Computed values

Formula & Symmetry & Theory & Result & experiment \\
\hline
V3Ni & Pm-3n & PBEsol+DMFT at 600 K with a fixed double counting, paramagnetic & gap in the paramagnetic DMFT spectral function 0.0 eV; DFT+DMFT mass enhancement factor 1.34; DMFT-calculated electronic heat capacity coefficient per f.u. 18.0 mJ/(mol K²); maximum root-mean-square z component of the instantaneous local moment in DMFT 1.90 Bohr magnetons; maximum persistent local moment μ$_{loc}$ (one Cartesian component, paramagnetic DMFT) 0.27 Bohr magnetons & band gap = 0 eV (A15, a metal, no gap) \\
orthorhombic NbPTe$_3$Se & Cmmm, #65 & r²SCAN+rVV10 & magnetization M 0.00 μ_B/atom & - \\